DFT results

LaPoI (P21/c, #14) was studied in DFT-r2SCAN, where its total magnetic moment per atom equals 0.0 μB per atom.
yttrium nickel silicide (Y3Ni4Si4) (I4/mmm, #139) was studied in DFT-r2SCAN, where its total magnetic moment per atom equals 0.1 μB per atom.
AgSe (Fm-3m) was studied in DFT-r2SCAN, where its total magnetic moment per atom equals 0.0 μB per atom.
Within r2SCAN+rVV10, lead tin tantalum oxide (Pb4Sn2Ta2O13) (Imm2, #44) is found to have a total magnetic moment per atom of 0.0 μB per atom.
Within DFT-r2SCAN, LuY2Pt intermetallic (P21/c, #14) is found to have a total magnetic moment per atom of 0.1 μB per atom.
Au3I2Cl (Cmme, #67) was studied in r2SCAN+rVV10, where its total magnetic moment per atom equals 0.0 μB per atom.
Within DFT-r2SCAN, TiNiAl5 (P4/mmm) is found to have a total magnetic moment per atom of 0.0 μB per atom.
PdPb2 intermetallic (I4/mcm, #140) was studied in r2SCAN+rVV10, where its total magnetic moment per atom equals 0.0 μB per atom.
lanthanum platinum germanide (LaPtGe) (I41md, #109) was studied in DFT-r2SCAN, where its total magnetic moment per atom equals 0.0 μB per atom.
Within r2SCAN+rVV10, KHTe (R3m) is found to have a total magnetic moment per atom of 0.0 μB per atom.
Within DFT-r2SCAN, GeSi4O(AsO4)6 (R-3) is found to have a total magnetic moment per atom of 0.0 μB per atom.
potassium lead bismuth fluoride (KPbBiF6) (Imm2, #44) was studied in DFT-r2SCAN, where its total magnetic moment per atom equals 0.0 μB per atom.
LiIrSe2 (Pnma) was studied in DFT-r2SCAN, where its total magnetic moment per atom equals 0.0 μB per atom.
Within DFT-r2SCAN, LuCu2ScO4 (P-3m1) is found to have a total magnetic moment per atom of 0.0 μB per atom.
Within DFT-r2SCAN, CaBeO2 (P3121) is found to have a total magnetic moment per atom of 0.0 μB per atom.
Within DFT-r2SCAN, Pt2GaPb2 intermetallic (P-3m1, #164) is found to have a total magnetic moment per atom of 0.0 μB per atom.
thallium aluminum fluoride (TlAlF4) (P4/mmm, #123) was studied in DFT-r2SCAN, where its total magnetic moment per atom equals 0.0 μB per atom.
Within vdW-DF-cx, YHCl (R-3m, #166) is found to have a total magnetic moment per atom of 0.0 μB per atom.
Na4SiO4 (C2/c, #15) was studied in DFT-r2SCAN, where its total magnetic moment per atom equals 0.0 μB per atom.
Within DFT-r2SCAN, cubic MgZrF6 is found to have a total magnetic moment per atom of 0.0 μB per atom.
Within DFT-r2SCAN, Si4BAsO12 (P1, #1) is found to have a total magnetic moment per atom of 0.0 μB per atom.
Within DFT-PBE, TiPt (Cmcm) is found to have a total magnetic moment per atom of 0.0 μB per atom.
palmierite-type Sr3(PO4)2 was studied in r2SCAN+rVV10, where its total magnetic moment per atom equals 0.0 μB per atom.
Pb2Sn(PO4)2 (C2/c, #15) was studied in vdW-DF3-opt2, where its total magnetic moment per atom equals 0.0 μB per atom.
thorium platinum germanide (ThPt3Ge) (P4mm, #99) was studied in DFT-r2SCAN, where its total magnetic moment per atom equals 0.0 μB per atom.
Within DFT-r2SCAN, calcium copper sulfide (CaCu2S2) (P42/m, #84) is found to have a total magnetic moment per atom of 0.0 μB per atom.
Ba11Te3Se6F4 (R-3m, #166) was studied in r2SCAN+rVV10, where its total magnetic moment per atom equals 0.0 μB per atom.
Within DFT-PBE, La (P6/mmm, #191) is found to have a total magnetic moment per atom of 0.0 μB per atom.
Within DFT-r2SCAN, Heusler ScNi2Ga is found to have a total magnetic moment per atom of 0.0 μB per atom.
half-Heusler TiPtSb was studied in r2SCAN+rVV10, where its total magnetic moment per atom equals 0.3 μB per atom.
radium barium titanium oxide (Ra2BaTiO5) (I4/mcm, #140) was studied in DFT-r2SCAN, where its total magnetic moment per atom equals 0.0 μB per atom.
KPa2As3 (P-3m1) was studied in DFT-PBE, where its total magnetic moment per atom equals 0.0 μB per atom.